Simulation summary

Q: What does GGA-PBEsol give for Cd5MgS4Te2 (space group P3m1)?
A: The frequency of the lowest Γ-point optical mode (negative values denote imaginary frequencies) is 20.07 1/cm.

Q: What does PET-MAD-S 1.6 (machine-learned potential) give for Al2C (space group No. 194)?
A: The frequency of the lowest Γ-point optical mode (negative values denote imaginary frequencies) is 90.17 1/cm.

Task: estimate the r²SCAN result for InGa3SbAs3 (space group Amm2) (at 0.5 GPa).
Answer: frequency of the lowest Γ-point optical mode (negative values denote imaginary frequencies) 47.90 1/cm

Q: What does HSE give for LiFeI4 (space group No. 82) (remark: not the ground state)?
A: The frequency of the lowest Γ-point optical mode (negative values denote imaginary frequencies) is 24.72 1/cm.

Q: What does GGA-PBEsol give for cadmoselite (CdSe)?
A: The frequency of the lowest Γ-point optical mode (negative values denote imaginary frequencies) is 29.81 1/cm, the average lattice thermal conductivity at 300 K is 7.525 W/(m·K), the κL perpendicular to c at 300 K is 7.212 W/(m·K), the lattice thermal conductivity κL along c at 300 K is 8.151 W/(m·K) and the isotropic average of the lattice thermal conductivity tensor at 300 K in the absence of isotopic disorder is 7.721 W/(m·K).
In the lab, it shows a thermal conductivity of 0.09 W/(cm K) (wurtzite, 300 K), a thermal conductivity of 6.2 W/(m K) (hexagonal, point group 6mm, single crystal, in the basal plane, 293 K) and a thermal conductivity of 6.9 W/(m K) (hexagonal, single crystal, along c, undoped).

Task: estimate the HSE result for Ta2PtCu3 (space group No. 166) (at the lattice parameters of Ta2PtAl3).
Answer: frequency of the lowest Γ-point optical mode (negative values denote imaginary frequencies) -44.93 1/cm

Task: estimate the GFN1-xTB (tight binding) result for MoS3 (space group Imma) (+1% biaxial strain in the (001) plane).
Answer: frequency of the lowest Γ-point optical mode (negative values denote imaginary frequencies) 81.16 1/cm

Q: What does r²SCAN give for CsRbLi4BiSb (space group Pmm2) (at 8 GPa)?
A: The frequency of the lowest Γ-point optical mode (negative values denote imaginary frequencies) is 52.56 1/cm.

Q: What does GGA-PBEsol give for HgInBr (space group No. 216)?
A: The frequency of the lowest Γ-point optical mode (negative values denote imaginary frequencies) is 53.04 1/cm, the average electronic part of the relative permittivity is 8.851, the orientationally averaged refractive index in the long-wavelength limit is 2.975 and the optical anisotropy Δn (ne − no) is 0.000.

Task: estimate the PET-OMat-S (machine-learned potential) result for Y2Ni2Te (space group No. 187).
Answer: frequency of the lowest Γ-point optical mode (negative values denote imaginary frequencies) 87.94 1/cm

Q: What does PET-OMAD-S (machine-learned potential) give for Cu3AsS4 (space group No. 215) (biaxially strained by +1.6% in the (001) plane)?
A: The frequency of the lowest Γ-point optical mode (negative values denote imaginary frequencies) is 74.11 1/cm.

Task: estimate the r²SCAN result for YCu2Al3 (space group P6/mmm) (+4.5% shear strain between [0001] and [11-20]).
Answer: frequency of the lowest Γ-point optical mode (negative values denote imaginary frequencies) 123.5 1/cm

Q: What does HSE give for Nb2Ir3 (space group Immm)?
A: The frequency of the lowest Γ-point optical mode (negative values denote imaginary frequencies) is 93.28 1/cm.

Task: estimate the r²SCAN result for Pt3Au6ZnHg2 (space group No. 35) (biaxially strained by -2% in the (100) plane).
Answer: frequency of the lowest Γ-point optical mode (negative values denote imaginary frequencies) 38.99 1/cm

Q: What does MACE-MPA-0 (machine-learned potential) give for LaIrGa5 (space group No. 123) (at the lattice parameters of LaCoGa5)?
A: The frequency of the lowest Γ-point optical mode (negative values denote imaginary frequencies) is 68.39 1/cm.

Task: estimate the GGA-PBEsol result for InGa2As2Sb (space group No. 156).
Answer: frequency of the lowest Γ-point optical mode (negative values denote imaginary frequencies) 32.40 1/cm, average lattice thermal conductivity at 300 K 7.191 W/(m·K), κL perpendicular to c at 300 K 8.029 W/(m·K), lattice thermal conductivity κL along c at 300 K 5.517 W/(m·K) and isotropic average of the lattice thermal conductivity tensor at 300 K in the absence of isotopic disorder 7.242 W/(m·K)